Simulation summary

Within r2SCAN+D4, rhombohedral AlSe (space group R3m, No. 160) is found to have an interlayer sliding barrier of 0.87 meV/Å^2 and an interlayer sliding barrier (at the harder gap if there are two) of 0.87 meV/Å^2.
monoclinic Ga2Pd2Ba (space group C2/c, No. 15) was studied in r2SCAN, where its V/N equals 22.5 A^3/atom.
Chevrel-phase Mo6PbS8 was studied in r2SCAN, where its theoretical VBM–CBM gap equals 0.00 eV.
Within PBEsol, Si: the Si(001) surface with 1 Al and 2 O added, structure 619b35 is found to have an energy relative to the starting structure of 0.62 eV.
Within PET-MAD, on structures that it relaxed and DFT didn't, orthorhombic Mo2BC(010) surface (space group Cmcm, No. 63) (remark: on (010), nearest to C) is found to have an energy barrier for dissociating gaseous N2 on the surface from a machine learning force field (MLFF), with structures optimised by the same model of 2.19 eV and a MLIP energy of adjacent coadsorbed N2 fragments (MLIP-relaxed structures) of 0.46 eV.
tetragonal La2BaO2F4 (space group I4/mmm, No. 139) was studied in r2SCAN+rVV10, where its V/N equals 17.0 A^3/atom.
The neutral V_O defect in tetragonal FeMnSr2O6 (space group P4/mmm, No. 123) (O-rich) was studied in r2SCAN+U, where its energy of formation equals 0.48 eV.
Within r2SCANh, tetragonal CdNd4S5F4 (space group P4/nmm, No. 129) (remark: 4f moments left out) is found to have a total magnetic moment per atom of 0.00 μB per atom.
Within HSE06 defect energies with mass action, niobium-doped WS2 with a dopant concentration of 10^20.7 cm⁻³, annealed at 600 °C after growth at 1100 °C, an anion share of 1 and a hydrogen partial pressure of 10^−4 bar (remark: hydrogen from H2 or its compound with the anion, whichever gives it the lower chemical potential) is found to have a log10 of the free hole concentration p in cm⁻³ of 20.70 and a supersaturation Δμ of 0.143 eV.
Within HSE06, with the vacuum from r2SCAN+rVV10, trigonal Be2AsI(11-20) surface (space group P-3m1, No. 164) is found to have a HSE06 ionisation potential (IP) of 4.02 eV and an E_vac − EC (HSE06) of 3.31 eV.
BaSn(BO3)2 (space group R-3) was studied in r2SCAN, where its mass density equals 4.80 g cm⁻³, its energy relative to competing phases equals -22 meV atom⁻¹ and its atomization energy per atom equals 6.08 eV per atom.
cubic Co4P6N12S (space group I-43m, No. 217) was studied in r2SCAN, where its max. atomic moment equals 2.39 μ_B, its Js equals 0.00 T and its FM stabilisation energy against the most favourable competing order equals -28 meV per magnetic atom.